First-principles data

Compound  System  Functional  Remark  Result
amorphous In-Ga-Zn-O (In:Ga:Zn = 2:1:3)  O atom (bonded to 1 In, 1 Ga and 2 Zn at 1.94 to 2.27 Å), sample 6, generated by quenching, no defect introduced  LAK on r²SCAN geometries  such values missed their lab check; a learned potential made the glass; the sign means little, as η is near 1  C_Q (e²qQ/h) of ¹⁷O 1.92 MHz
amorphous Ga2O3  O atom (bonded to 3 Ga; 2.77 Å from the defect) at interstitial H (charge +1; as a hydroxyl; nearest metals Ga at 2.3 Å, Ga at 2.4 Å, Ga at 2.4 Å, Ga at 2.5 Å and Ga at 2.9 Å)  DFT (r2SCAN)  such values missed their lab check; a learned potential made the glass  C_Q (e²qQ/h) of ¹⁷O 5.89 MHz; asymmetry η<sub>Q</sub> of the quadrupole coupling tensor 0.50
amorphous oxide of In and Ga in the atomic ratio 1:1  O atom (bonded to 2 In and 1 Ga at 1.87 to 2.13 Å), sample 7, generated by quenching, no defect introduced  r²SCAN with semicore states  such values missed their lab check; a learned potential made the glass  C_Q (e²qQ/h) of ¹⁷O 4.34 MHz
amorphous oxide of Ga and Zn in the atomic ratio 2:1  O atom (bonded to 2 Ga and 1 Zn; 2.79 Å from the defect) at interstitial H (charge -1; as a hydroxyl; nearest metals Ga at 2.5 Å, Zn at 2.5 Å, Zn at 2.5 Å, Ga at 3.0 Å and Ga at 3.0 Å)  HSE06 on r²SCAN geometries  such values missed their lab check; a learned potential made the glass; metals trap two of the electrons; includes a lasting rearrangement of the glass  C_Q (e²qQ/h) of ¹⁷O 5.70 MHz
amorphous InGaZnO<sub>4</sub> generated with a cooling rate of 3 K/ps  O atom (bonded to 1 In, 1 Ga and 1 Zn; 3.80 Å from the defect) at interstitial H (charge +1; as a hydroxyl; nearest metals Ga at 2.2 Å, Zn at 2.4 Å, Zn at 2.4 Å, Zn at 2.5 Å and In at 2.7 Å)  LAK on r²SCAN geometries  such values missed their lab check; a learned potential made the glass; the sign means little, as η is near 1  C_Q (e²qQ/h) of ¹⁷O -2.87 MHz
amorphous oxide of In and Zn in the atomic ratio 5:1  O atom (bonded to 3 In and 1 Zn at 1.92 to 2.20 Å), sample 6, generated by quenching, no defect introduced  LAK on r²SCAN geometries  such values missed their lab check; a learned potential made the glass  C_Q (e²qQ/h) of ¹⁷O 2.03 MHz
amorphous Ga-Zn oxide (Ga:Zn = 1:5)  O atom (bonded to 1 Ga and 2 Zn; 2.98 Å from the defect) (the lower in coupling of 2 such) at interstitial H (charge -1; as H on metal; nearest metals Zn at 1.7 Å, Zn at 1.8 Å, Zn at 2.8 Å, Zn at 3.3 Å and Zn at 3.4 Å)  LAK on r²SCAN geometries  such values missed their lab check; a learned potential made the glass; usually not the lowest form at this charge  C_Q (e²qQ/h) of ¹⁷O 4.25 MHz
amorphous In-Ga oxide (In:Ga = 1:5)  O atom (bonded to 3 Ga; 3.52 Å from the defect) at interstitial H (charge -1; as a hydroxyl; nearest metals Ga at 2.3 Å, Ga at 2.8 Å, Ga at 2.8 Å, Ga at 2.8 Å and Ga at 3.2 Å)  HSE06 on r²SCAN geometries  such values missed their lab check; a learned potential made the glass; the structure isn't a minimum in HSE06; metals trap two of the electrons, and in HSE06 such forms are almost never as stable as charge +1  C_Q (e²qQ/h) of ¹⁷O 5.74 MHz
amorphous In-Ga-Zn-O (In:Ga:Zn = 2:3:1)  O atom (bonded to 2 In and 1 Ga; 3.26 Å from the defect) at an O vacancy (charge 0; the missing O was bonded to 3 In and 1 Ga; nearest metals In at 1.7 Å, In at 2.3 Å, Ga at 2.5 Å, Ga at 2.8 Å and In at 2.8 Å)  LAK on r²SCAN geometries  such values missed their lab check; a learned potential made the glass  C_Q (e²qQ/h) of ¹⁷O 4.73 MHz
amorphous In-Ga-Zn-O (In:Ga:Zn = 1:4:1)  O atom (bonded to 3 In; 3.99 Å from the defect) at an O vacancy holding two H (charge +2; as one H on metal and a hydroxyl; the missing O was bonded to 2 Ga and 1 Zn; nearest metals Ga at 1.8 Å, Ga at 1.9 Å, Zn at 2.6 Å, Ga at 2.9 Å and Ga at 3.7 Å)  LAK on r²SCAN geometries  such values missed their lab check; a learned potential made the glass  C_Q (e²qQ/h) of ¹⁷O 4.28 MHz
amorphous oxide of Ga and Zn in the atomic ratio 5:1  O atom (neighbours Ga at 1.81 Å (which has 4 O), Ga at 1.90 Å (3 O), Zn at 1.96 Å (4 O); 3.1 Å from the defect) at an O vacancy (charge 0; the missing O was bonded to 3 Ga; nearest metals Ga at 1.5 Å, Ga at 1.5 Å, Ga at 2.4 Å, Ga at 2.9 Å and Ga at 3.3 Å)  LAK on r²SCAN geometries  such values missed their lab check; a learned potential made the glass  C_Q (e²qQ/h) of ¹⁷O 5.09 MHz; asymmetry η<sub>Q</sub> of the quadrupole coupling tensor 0.39
amorphous oxide of In and Zn in the atomic ratio 1:1  O atom (of a hydroxyl; neighbours In at 2.12 Å (which has 6 O), In at 2.18 Å (6 O); H at 1.007 Å; 1.01 Å from the defect) at interstitial H (charge -1; as a hydroxyl; nearest metals In at 2.5 Å, In at 2.7 Å, In at 2.8 Å, In at 2.8 Å and In at 3.1 Å)  HSE06 on r²SCAN geometries  such values missed their lab check; a learned potential made the glass; it may ionize in a larger cell; metals trap two of the electrons, and in HSE06 such forms are almost never as stable as charge +1  C_Q (e²qQ/h) of ¹⁷O 5.39 MHz; asymmetry η<sub>Q</sub> of the quadrupole coupling tensor 0.39
amorphous In-Zn oxide (In:Zn = 1:2)  O atom (neighbours Zn at 1.96 Å (which has 4 O), In at 2.06 Å (5 O), In at 2.09 Å (6 O); 2.58 Å from the defect) at an O vacancy with two H 4.3 Å away (charge 0; as two H on metals; the missing O was bonded to 4 In; the metals nearest to the vacant site are In at 2.2 Å, In at 2.7 Å, In at 2.7 Å, In at 2.9 Å and Zn at 3.0 Å)  DFT (r2SCAN)  such values missed their lab check; a learned potential made the glass; includes a lasting rearrangement of the glass; the sign means little, as η is near 1  C_Q (e²qQ/h) of ¹⁷O 3.57 MHz; asymmetry η<sub>Q</sub> of the quadrupole coupling tensor 0.92
amorphous oxide of In and Zn in the atomic ratio 2:1  O atom (bonded to 3 In and 1 Zn at 1.91 to 2.33 Å), sample 6, generated by quenching, no defect introduced  LAK on r²SCAN geometries  such values missed their lab check; a learned potential made the glass  C_Q (e²qQ/h) of ¹⁷O 2.69 MHz
amorphous In-Ga-Zn-O (In:Ga:Zn = 3:2:1)  O atom (bonded to 2 In, 1 Ga and 1 Zn; 2.72 Å from the defect) at interstitial H (charge -1; as H on metal; nearest metals In at 1.8 Å, In at 1.9 Å, Ga at 2.9 Å, Ga at 3.0 Å and Ga at 3.1 Å)  DFT (r2SCAN)  such values missed their lab check; a learned potential made the glass; usually not the lowest form at this charge; includes a lasting rearrangement of the glass  C_Q (e²qQ/h) of ¹⁷O -2.62 MHz; asymmetry η<sub>Q</sub> of the quadrupole coupling tensor 0.61
amorphous In-Ga-Zn-O (In:Ga:Zn = 1:3:6)  O atom (bonded to 1 Ga and 3 Zn; 3.12 Å from the defect) at an O vacancy holding two H (charge +2; as one H on metal and a hydroxyl; the missing O was bonded to 4 Zn; nearest metals Zn at 1.8 Å, Zn at 2.1 Å, Zn at 2.7 Å, Zn at 2.9 Å and Ga at 3.5 Å)  DFT (r2SCAN)  such values missed their lab check; a learned potential made the glass  C_Q (e²qQ/h) of ¹⁷O 2.97 MHz; asymmetry η<sub>Q</sub> of the quadrupole coupling tensor 0.40
amorphous oxide of In and Zn in the atomic ratio 1:5  O atom (bonded to 2 In and 2 Zn at 1.95 to 2.49 Å), sample 6, generated by quenching, no defect introduced  LAK on r²SCAN geometries  such values missed their lab check; a learned potential made the glass; the sign means little, as η is near 1  C_Q (e²qQ/h) of ¹⁷O 1.80 MHz
amorphous In-Ga-Zn-O (In:Ga:Zn = 3:1:1)  O atom (bonded to 4 In; 2.75 Å from the defect) at an O vacancy with one H 3.9 Å away (charge +1; as H on metal; the missing O was bonded to 1 In and 3 Zn; the metals nearest to the vacant site are Zn at 2.0 Å, Zn at 2.1 Å, Zn at 2.4 Å, In at 2.5 Å and In at 3.0 Å)  HSE06 on r²SCAN geometries  such values missed their lab check; a learned potential made the glass; the sign means little, as η is near 1  C_Q (e²qQ/h) of ¹⁷O 1.55 MHz
amorphous oxide of In and Ga in the atomic ratio 1:2  O atom (bonded to 2 In and 1 Ga; 3.33 Å from the defect) at an O vacancy (charge +2; the missing O was bonded to 1 In and 2 Ga; nearest metals In at 2.4 Å, Ga at 2.5 Å, Ga at 2.6 Å, Ga at 2.8 Å and Ga at 3.2 Å)  HSE06 on r²SCAN geometries  such values missed their lab check; a learned potential made the glass; includes a lasting rearrangement of the glass  C_Q (e²qQ/h) of ¹⁷O 4.90 MHz
amorphous In-Ga-Zn oxide (In:Ga:Zn = 1:2:1)  O atom (bonded to 3 Ga and 1 Zn; 3.63 Å from the defect) at an O vacancy (charge 0; the missing O was bonded to 2 Ga and 2 Zn; nearest metals Ga at 1.3 Å, Zn at 1.8 Å, Zn at 2.0 Å, Ga at 2.4 Å and Ga at 3.2 Å)  HSE06 on r²SCAN geometries  such values missed their lab check; a learned potential made the glass; includes a lasting rearrangement of the glass  C_Q (e²qQ/h) of ¹⁷O 3.57 MHz
amorphous In-Ga-Zn-O (In:Ga:Zn = 1:3:2)  O atom (bonded to 1 In and 3 Zn; 2.86 Å from the defect) at an O vacancy holding one H (charge +1; as H on metal; the missing O was bonded to 1 Ga and 3 Zn; nearest metals Zn at 1.9 Å, Zn at 1.9 Å, Ga at 2.4 Å, Zn at 3.0 Å and Ga at 3.4 Å)  LAK on r²SCAN geometries  such values missed their lab check; a learned potential made the glass  C_Q (e²qQ/h) of ¹⁷O 2.92 MHz
amorphous In-Ga-Zn-O (In:Ga:Zn = 10:1:1)  O atom (bonded to 3 In and 1 Zn at 1.91 to 2.50 Å), sample 7, generated by quenching, no defect introduced  LAK on r²SCAN geometries  such values missed their lab check; a learned potential made the glass  C_Q (e²qQ/h) of ¹⁷O 1.94 MHz
amorphous In-Ga-Zn oxide (In:Ga:Zn = 1:1:4)  O atom (bonded to 4 Zn; 2.96 Å from the defect) at interstitial H (charge +1; as a hydroxyl; nearest metals Zn at 2.3 Å, Ga at 2.4 Å, Zn at 2.5 Å, Ga at 2.6 Å and Zn at 3.1 Å)  HSE06 on r²SCAN geometries  such values missed their lab check; a learned potential made the glass; includes a lasting rearrangement of the glass  C_Q (e²qQ/h) of ¹⁷O 2.27 MHz